| crystal | symmetry | functional | average volume per atom [Å³/atom] |
|---|---|---|---|
| filled skutterudite Os$_{4}$CaSb$_{12}$ | No. 204 | DFT-r2SCAN | 24.2 |